First-principles data

- Y2Zn5Al3 in P-4m2: r2SCAN absorption of a small sphere in water (400 to 700 nm) 13 μm²/μm³, absorption of a small sphere in water (700 to 1350 nm) 5.1 μm²/μm³
- AlZnAg2 in Imm2, No. 44: r2SCAN mean Bader charge (Ag) -0.57 e, mean Bader charge (Zn) 0.05 e, mean Bader charge (Al) 1.10 e
- Na6MnCl8 in Fm-3m: r2SCAN+U elastic constant (C11) 48.8 GPa, elastic constant (C12) 11.1 GPa, elastic constant (C44) 12.5 GPa
- Hf2CuS4 in Fd-3m, No. 227: r2SCAN mean Bader basin volume (Cu) 13.9 Å³, mean Bader basin volume (Hf) 12.6 Å³, mean Bader basin volume (S) 24.6 Å³
- Mg7Pd2Zn in P3m1: r2SCAN interband ε2 (0.5 eV) 119, interband ε2 (0.75 eV) 56, interband ε2 (1 eV) 32, interband ε2 (1.25 eV) 19, interband ε2 (1.5 eV) 12, interband ε2 (2 eV) 16
- TiZr3Hf2N6 in C2/m, No. 12: r2SCAN quadrupole coupling size (Ti) 0.734 MHz, highest NQR line (Ti) 0.152 MHz
- Cu5AgF12 in P-1, No. 2: r2SCAN gap slope with pressure -31.7 meV/GPa, theoretical gap slope with log volume 2.31 eV, log moment slope with log volume 0.02, hydrostatic bulk modulus 72.8 GPa
- LiY5Mo2O12 in Cm: r2SCAN+U electrons per atom (filled shells, Y 4d) 1.2, band centre from the valence band top (filled shells, Y 4d) -3.74 eV, electrons per atom (filled shells, Mo 4d) 3.8, band centre from the valence band top (filled shells, Mo 4d) -3.93 eV, electrons per atom (filled shells, O 2p) 5.0, band centre from the valence band top (filled shells, O 2p) -3.40 eV
- C12H10Br2FeN2O6 in P21/c: r2SCAN+rVV10 shear modulus 12.3 GPa, Young's modulus 32.0 GPa, Poisson ratio 0.30, density 2.35 g/cm³, hydrostatic bulk modulus 23.3 GPa, universal anisotropy index 2.7
- GaPt4MgSc2 in R-3m, No. 166: r2SCAN permittivity at 633 nm (ε1) -9.2, permittivity at 633 nm (ε2) 5.0
- AuAgY2 in P4/mmm, No. 123: r2SCAN interband ε2 (0.5 eV) 61, interband ε2 (0.75 eV) 51, interband ε2 (1 eV) 24, interband ε2 (1.25 eV) 10, interband ε2 (1.5 eV) 6.3, interband ε2 (2 eV) 5.4
- PdRu2Zr3 in P4/mmm, No. 123: r2SCAN formation energy -0.66 eV/atom
- In8FeSc2 in P4/mmm, No. 123: r2SCAN bulk modulus 66 GPa
- Al4Cu3PdLa2 in P-4m2, No. 115: r2SCAN nearest neighbours (Cu–Al) 2.50 Å, nearest neighbours (Pd–Al) 2.50 Å, nearest neighbours (La–Cu) 3.28 Å
- Al4Au3Sr in P4/mmm, No. 123: r2SCAN unscreened plasma energy of free electrons 6.18 eV, least unscreened plasma energy over polarisations 4.73 eV, lowest plasmon 13.78 eV, plasmonic quality −ε1/ε2 at 633 nm 1.3, sunlight absorbed by an opaque piece 30 %, daylight through a 10 nm film 46 %
- Ni6MgY12 in Im-3, No. 204: r2SCAN formation energy -0.25 eV/atom
- MoLa2CaO6 in P2_1/c, No. 14: HSE06 theoretical least direct gap 1.91 eV
- Pt6Ni5 in P2/m, No. 10: r2SCAN magnetisation 0.52 T, spin polarisation at Fermi level -53 %
- MnMg4Te5 in I-4, No. 82: r2SCAN+rVV10 formation energy -0.93 eV/atom
- ordered Mg0.5Hg0.5S in R-3m, No. 166: r2SCAN shifted to the HSE06 gap refractive index at long wavelengths 2.32, electronic permittivity 5.37, refractive index at 589 nm 2.46, birefringence at long wavelengths 0.747, birefringence at 589 nm 0.898, onset of direct absorption at 1 per μm 3.03 eV
- Au4AgCa3 in P4/mmm, No. 123: r2SCAN unscreened plasma energy of free electrons 5.40 eV, least unscreened plasma energy over polarisations 5.33 eV, lowest plasmon 10.83 eV, plasmonic quality −ε1/ε2 at 633 nm 0.58, sunlight absorbed by an opaque piece 31 %, daylight through a 10 nm film 36 %
- Ga3V13 in Amm2, No. 38: r2SCAN formation energy -0.20 eV/atom
- Zr4AlSi in I422: r2SCAN mean interband ε2 from 800 to 2500 nm 34
- CaO2 (calcium peroxide) in Immm, No. 71: r2SCAN shifted to the HSE06 gap refractive index at long wavelengths 1.71, electronic permittivity 2.92, refractive index at 589 nm 1.73, birefringence at long wavelengths 0.216, birefringence at 589 nm 0.224, Abbe number 57 [expt.: CaO2 (tetragonal, I4/mmm): refractive index 1.895 (at 589 nm)]